Calculated properties

Task: estimate the r2SCAN result for MnFe2Pt (Pmm2) (+3% biaxial strain in the (100) plane).
Answer: net spin moment 2.5 Bohr magnetons per atom

Q: What does PBEsol give for BaCrSb2 (I4/mmm) (+1.6% uniaxial strain along [001], other dimensions held)?
A: The net spin moment is 0.0 Bohr magnetons per atom.

Q: What does LDA give for Mn4N (tetramanganese nitride) (Pm-3m)?
A: The net spin moment is 0.3 Bohr magnetons per atom.
Experimentally, it has a saturation moment per atom of 0.23 μB (ε, extrapolated to 0 K).

Q: What does PBEsol give for Y3Ni13B2 (P6/mmm) (+1% biaxial strain in the (0001) plane)?
A: The net spin moment is 0.1 Bohr magnetons per atom.
When unstrained Y3Ni13B2 (phase not stated) is measured, the saturation moment per atom is 0.0139 μB (5 K, in 5 T, weak ferromagnetism).

Q: What does PBEsol give for Fe2InO4 (R-3m) (spins alternating (10-10) planes)?
A: The net spin moment is 0.0 Bohr magnetons per atom.

Q: What does LDA give for cubic double perovskite Sr2MnWO6?
A: The net spin moment is 0.1 Bohr magnetons per atom.

Task: estimate the SCAN result for MnFe4 (I4/mmm) (+2% biaxial strain in the (001) plane).
Answer: net spin moment 2.8 Bohr magnetons per atom

Task: estimate the r2SCAN result for Na4CuCoF8 (I4/mcm).
Answer: net spin moment 0.0 Bohr magnetons per atom